{"formula": "InP", "sg": "F-43m", "case": "ordered alloy with Bi on 1 of 8 P sites, neutral In8P7Bi cell of symmetry F-43m, in tension along [111], other stresses relaxed", "xc": "r2SCAN", "transverse strain perpendicular to the loading direction and to [1-10] at 15% tensile strain [%]": -2.1, "transverse strain perpendicular to the loading direction and to [1-10] at 16.2% tensile strain [%]": -2.1, "transverse strain perpendicular to the loading direction and to [1-10] at 17.5% tensile strain [%]": -2.0}
{"formula": "amorphous SiO2 surface with OH at an areal density of 4.1 nm⁻²", "case": "surface O atom (bonded to Si, and to P of the adsorbate; 0.4 Å below the adsorbate-free surface's top heavy atom; one of 2 alike) beside the adsorbed product of the step O-H* + O-PCl2* → (O)2PCl* + HCl (earlier: PCl3 binds at O-H and loses Cl as HCl), coverage 0.69 per nm²", "xc": "PBEsol ΔSCF on r2SCAN+rVV10 geometries", "remark": "its lab check passed, but had no case like this; one small patch, and a learned potential made the glass; the surface is metastable, as it has a lower form; the product may have lower forms", "binding energy Eb of the oxygen 1s level with respect to the vacuum level of the surface without adsorbates (calibrated to one measured line) [eV]": 538.61, "O 1s core-level shift with respect to the substrate line [eV]": 0.45}
{"formula": "amorphous gallium zinc oxide with an atomic Ga:Zn ratio of 1:2", "case": "Ga atom (bonded to 4 O; 3.62 Å from the defect) at an O vacancy (charge +2; the missing O was bonded to 4 Zn; nearest metals Zn at 1.9 Å, Zn at 2.1 Å, Zn at 2.4 Å, Zn at 3.0 Å and Zn at 3.3 Å)", "xc": "r2SCAN", "remark": "not checked against measurements; a learned potential made the glass; without the cell's charged background, about 0.2 eV higher per unit of positive charge; with the core hole its sign may differ", "initial-state contribution to the Ga 1s binding energy shift from the average over Ga atoms in the defect-free film [eV]": 0.23, "initial-state chemical shift of the Ga 1s XPS binding energy from the same atom's defect-free value [eV]": 0.26}
{"formula": "a-GeSe", "case": "reaction Ge-Se + HCl → Ge-Cl + H-Se of one molecule with one Ge-Se bond, mean over 3 typical bonds", "xc": "PBE0-D3(BJ) on r2SCAN+rVV10 geometries", "remark": "the same calculation in r2SCAN+rVV10 missed its lab check on reaction energies; a learned potential made the glass; many such bonds gave no path; at some sites the attacked bond doesn't fully break", "energy of the product minus that of the free molecule plus the empty glass [eV]": 0.82}
{"formula": "the reaction Co(CH3CH(CH2)NC(CH3)NCH(CH3)CH3)* → Co* + CH3CH(CH2)NC(CH3)NCH(CH3)CH3* on Co/Si-terminated CoSi(100) precovered with 15.4 Si per nm²", "case": "1.56 nm² cell", "xc": "RPBE//rev-vdW-DF2", "remark": "the surface itself rearranges; the layer is metastable; it binds differently on the clean surface; the clean surface's cell may differ in width", "ΔETS relative to the clean surface (gas-phase reference for both) [eV]": -1.21}
{"formula": "two-step thermal ALD cycle Cu(hfac)(cod) → H2 depositing Cu on Cu(111)", "case": "doses: 10 Pa for 2 s then 100 Pa for 10 s, with 5 s purges, cod: 1,5-cyclooctadiene, hfac: hexafluoroacetylacetonate", "xc": "a mean-field microkinetic model on r2SCAN+rVV10//rev-vdW-DF2 (worse than guessing on published processes)", "remark": "this model missed its lab check; the precursor already loosens a ligand as it lands; the model has no sink for the precursor's carbon, so any that stays limits growth; self-limited growth; growth that counts as self-limited may still rise with the dose", "net Cu atom uptake per ALD cycle at 200 °C [atoms/nm²]": 3.3, "net Cu atom uptake per ALD cycle at 400 °C [atoms/nm²]": 1.8}
{"formula": "a single Mn adatom on bare CoSi2(111), ending in a Si-Co-Si trilayer", "case": "unreacted with the surface", "xc": "RPBE", "remark": "the same calculation in r2SCAN+rVV10 missed its lab check", "Eb = E_slab + E_atom − E_slab+atom [eV]": 3.93}
{"formula": "the reaction Ir(cod)(Cp)* → Ir(cyclo[CCH2CH2CHCHCH2CH2CH])(Cp)* + H* on Ir(111) precovered with 5.6 NH per nm²", "case": "1.61 nm² cell, cod: 1,5-cyclooctadiene", "xc": "harmonic transition-state theory on r2SCAN+rVV10//rev-vdW-DF2", "remark": "the same calculation in rev-vdW-DF2 missed its lab check on clean surfaces' barriers; the layer has a lower arrangement that the search missed; the layer rearranges into a higher form than its reference, and a lower one may exist; the search may have missed a lower arrangement of the layer; may be too fast, as any rise to the separated fragments isn't counted", "log10 of the forward rate coefficient in s⁻¹ at 200 °C": 1.5, "log10 of the forward rate coefficient in s⁻¹ at 300 °C": 3.5, "log10 of the forward rate coefficient in s⁻¹ at 400 °C": 4.9, "decadic logarithm of the reactive sticking coefficient at 300 °C in the absence of blocking by the layer": -3.7}